tetragonal Cs2AuMnBr6(1 0 0) slab (I4/mmm, no. 139), 3.9 Å film by HSE06 hybrid DFT => average nearest-neighbour interatomic distance 2.673 Å, height difference between the highest and lowest nuclei in the film 3.440 Å, separation of the closest pair of atoms 2.394 Å
rhombohedral Sc4RhPt2Zn(10-10) slab (R-3m, no. 166), 6.6 Å film by HSE12s => theoretical VBM–CBM gap 0.00 eV
cubic KAg3ZrS4 (P-43m, no. 215) by r2SCAN meta-GGA => Poisson's ratio (Voigt–Reuss–Hill average) 0.414, longitudinal sound velocity vl (polycrystalline) 3.306 km/s, transverse sound velocity vt of the polycrystalline aggregate 1.264 km/s, Debye temperature (elastic) 141.7 K
tetragonal RhAl3 (P4_2/mnm, no. 136) by rev-vdW-DF2 => electronic density of states near the Fermi level (within about 0.4 eV) 0.225 states/eV per atom
rhombohedral Pt3Sn4 (R-3m, no. 166), Pb-for-Sn substitution (PbSn) (7-fold site), 25% Pb by r2SCAN meta-GGA => lattice parameter a 4.316 Å, cell parameter along the c axis 28.54 Å, average bond length at the dopant site (7 nearest neighbors) 2.945 Å, lattice volume change on a per-atom basis 3.151 %
rhombohedral Ag2Cu2In(11-20) slab (R-3m, no. 166), 10.1 Å film by HSE06 hybrid DFT => theoretical VBM–CBM gap 0.00 eV
orthorhombic La4Pt3Ni (Pmm2, no. 25), neutral native Ni interstitial (Ni_i), 32-atom cell, from the pure elements by GGA-PBEsol => E_form 0.42 eV
Pt2Sn3 (R-3c), (10-11) surface, 5.6 Å film by HSE06 hybrid DFT => electronic density of states near the Fermi level (within about 0.2 eV) 0.376 states/eV per atom
orthorhombic Pb6SSe3Te2 (Pmm2, no. 25), Bi-for-Pb substitution (BiPb) (site 1 of 6), 1 in 24 by GGA-PBEsol (remark: doubtful) => substitution energy E_sub 0.38 eV
rhombohedral Ta5W3 (R32, no. 155) by MS-B86bl => theoretical VBM–CBM gap 0.00 eV
tetragonal WO3 (P4/nmm, no. 129) by HSE06 hybrid DFT => theoretical max. energy gap near EF 1.711 eV, theoretical E_LUMO − E_HOMO 1.711 eV; vs measured: WO3 (P21/c): band gap = 2.7 eV (n-type)
rhombohedral SrIrZnSn (R3m, no. 160), In-for-Sn substitution (InSn), 1 in 8 by r2SCAN meta-GGA => lattice parameter a 4.432 Å, cell parameter along the c axis 17.04 Å, average bond length at the dopant site (6 nearest neighbors) 2.799 Å, lattice volume change on a per-atom basis 0.007 %
monoclinic NbWMo2C2(0 0 1) slab (P2_1, no. 4), 18.2 Å film by r2SCAN meta-GGA => surface energy 3.29 J m-2
Bi2PoSe2 (R3m), sheet, 2 layers by r2SCAN+D3(BJ) => directionally averaged hole effective mass (harmonic mean) 0.633 m_0
Hf3S4SeTe (Cm), sheet, 2 layers by vdW-DF3-opt2 (remark: doubtful: the gap is so narrow that the bands may be crossed or inverted) => theoretical lowest direct bandgap 0.185 eV
monoclinic Fe3Co6Ni4Pd2 (Cm, no. 8) by r2SCAN meta-GGA => electronic density of states near the Fermi level (within about 0.4 eV) 0.958 states/eV per atom, near-EF spin polarization -73.18 %, largest local magnetic moment (spin contribution) 2.898 μ_B
cubic Ni3Bi2Se2 (I2_13, no. 199) by r2SCAN meta-GGA => electronic density of states near the Fermi level (within about 0.4 eV) 0.321 states/eV per atom
tetragonal MgScPd6 (P4/mmm, no. 123), neutral Mg-on-Pd antisite defect (MgPd) (next to 8 Pd and 4 Sc), 32-atom cell by HSE06 hybrid DFT => electronic density of states near the Fermi level (within about 0.4 eV) 0.459 states/eV per atom
FeB-type TiSi, Sb-for-Ti substitution (SbTi), 1 in 16 by GGA-PBEsol => substitution energy E_sub 4.79 eV
rhombohedral ordered Ga0.2Al0.8As0.2Sb0.8(11-20) slab (R3m, no. 160), 6.4 Å film by PBEsol+D3(BJ) => valence band maximum below the vacuum level 4.89 eV
trigonal CaIn2Ge2(11-20) slab (P-3m1, no. 164), 8.9 Å film by optB88-vdW => electronic density of states near the Fermi level (within about 0.2 eV) 0.075 states/eV per atom
tetragonal NbRh (P4/mmm, no. 123), Pd-for-Rh substitution (PdRh), 6.25% Pd by r2SCAN meta-GGA => electronic density of states near the Fermi level (within about 0.4 eV) 0.800 states/eV per atom
cubic ordered MnRuRhSi0.25Ge0.75 (P-43m, no. 215) by PET-OMat-S (machine-learned potential) => formation energy per atom -0.39 eV atom⁻¹
rhombohedral CrTi2ZrN4(11-20) slab (R3m, no. 160), 7.6 Å film by r2SCAN meta-GGA (remark: doubtful) => WF 3.42 eV
monoclinic LaNbO4 (P2/c, no. 13), neutral Cu interstitial (Cu_i), 24-atom cell by mTASK => net magnetic moment of the simulation cell (spin only) 1.001 μ_B, largest local magnetic moment (spin contribution) 0.414 μ_B
trigonal Co3AuSn2(10-10) slab (P-3m1, no. 164), 7.5 Å film by DFT-LDA => magnetic moment 0.71 Bohr magnetons per atom
NiCO5 (P1), sheet, 1 layer by LDA+U (remark: doubtful: the run may have ended in a false, metastable or unconverged electronic or spin state) => valence band maximum below the vacuum level 6.63 eV
hexagonal CaAu3Zn3(0001) slab (P6_3/m, no. 176), 10.5 Å film by r2SCAN meta-GGA => surface energy 0.83 J m-2
trigonal Rh2CoAl(11-20) slab (P3m1, no. 156), 8.0 Å film by GGA-PBEsol => magnetic moment 0.38 Bohr magnetons per atom
alpha-TiAu by HISS => electronic density of states near the Fermi level (within about 0.2 eV) 0.369 states/eV per atom, mean Fermi speed 5.726 10⁵ m/s
orthorhombic Ti2WCo3Al3 (Amm2, no. 38) by HSE06 hybrid DFT (remark: doubtful: it includes the strain energy of another functional's geometry) => formation energy per atom -0.02 eV atom⁻¹
hexagonal TaMo2CN2(11-20) slab (P-6m2, no. 187), 5.8 Å film by r2SCAN meta-GGA => WF 4.39 eV